Computed values

GGA-PBEsol gives FrKBr₂ (R3̄m, rhombohedral) a bulk modulus of 13 GPa. PET-MAD-S 1.6 (machine-learned potential) predicts that Mg₃HgZn₄Te₈ (P3m1, trigonal) has a bulk modulus of 40 GPa. GGA-PBEsol predicts that HfSnO4 (Pmmm) has a bulk modulus of 209 GPa. HSE predicts that Sr₃TiAl₂O₉ (P3̄m1, trigonal) has a bulk modulus of 174 GPa. HSE12s predicts that LiTaPtHg (F4̄3m, cubic) has a bulk modulus of 174 GPa. r²SCAN gives MgZn₃Cl₈ (C2, monoclinic) a bulk modulus of 9 GPa. GGA-PBEsol gives KIrSe2 (R-3m) a bulk modulus of 62 GPa. MACE-MPA-0 (machine-learned potential) gives Hf4PbGeAs6 (I-42m) a bulk modulus of 113 GPa. GGA-PBEsol gives SrTi2N3 (Immm) a bulk modulus of 179 GPa. r²SCAN gives NbRuAs (F-43m) a bulk modulus of 198 GPa. GGA-PBEsol predicts that KTlInTaSe₄ (I222, orthorhombic) has a bulk modulus of 21 GPa. MACE-MPA-0 (machine-learned potential) predicts that Al₂Tl₂TeSe₃ (P3m1, trigonal) has a bulk modulus of 37 GPa. PET-MAD-S 1.6 (machine-learned potential) predicts that HfW₂N₂ (Immm, orthorhombic) has a bulk modulus of 296 GPa. HSE06+D3(BJ) gives TiPtSTe3 (Pm) a bulk modulus of 47 GPa. HSE predicts that LiZn₂GaPb (I4̄m2, tetragonal) (remark: doubtful: the cell is unstable against strain in DFT) has a bulk modulus of 41 GPa. HSE predicts that RbInC₂O₆ (R3̄, rhombohedral) has a bulk modulus of 50 GPa. GGA-PBEsol predicts that In₃Ga (Pm3̄m, cubic) has a bulk modulus of 49 GPa. PET-OMAD-S (machine-learned potential) gives TiSnTe₄ (I4̄, tetragonal) a bulk modulus of 16 GPa. PET-MAD-S 1.6 (machine-learned potential) gives Cu₂CdGeS₂Te₂ (Fmm2, orthorhombic) a bulk modulus of 59 GPa. HSE predicts that ZrTiPt₂Cu₂In₂ (P4̄m2, tetragonal) has a bulk modulus of 156 GPa. PET-OMat-S+D3(BJ) (machine-learned potential) gives LaSb₂O₄Cl (P4/mmm, tetragonal) a bulk modulus of 72 GPa. PET-OMat-S (machine-learned potential) gives InGa5N4As2 (P1) a bulk modulus of 106 GPa. GGA-PBEsol gives Ti₃RuAl₂N₂ (P3m1, trigonal) a bulk modulus of 163 GPa. GGA-PBEsol gives Au₆LiAg (Cmmm, orthorhombic) (remark: doubtful: it relaxed to a cell whose proportions differ from the given one's by over 8%) a bulk modulus of 145 GPa. GGA-PBEsol gives CaNbSbO₆ (Cm, monoclinic) a bulk modulus of 92 GPa. vdW-DF-cx predicts that VGa (Cmmm, orthorhombic) has a bulk modulus of 158 GPa. HSE predicts that Ba₂Ag₂AsBi (P6̄m2, hexagonal) has a bulk modulus of 41 GPa. PET-OMAD-S+D3(BJ) (machine-learned potential) predicts that Bi₃SbSe₄Te₂ (Cm, monoclinic) has a bulk modulus of 46 GPa. r²SCAN predicts that HfAuAl (F4̄3m, cubic) has a bulk modulus of 137 GPa. MACE-MPA-0 (machine-learned potential) predicts that V₃C₂N (Immm, orthorhombic) has a bulk modulus of 320 GPa. GGA-PBEsol predicts that Sc₄N₂SbTe (P6̄m2, hexagonal) has a bulk modulus of 119 GPa. HSE predicts that MgHgZn₂TeSe₃ (Cm, monoclinic) has a bulk modulus of 51 GPa.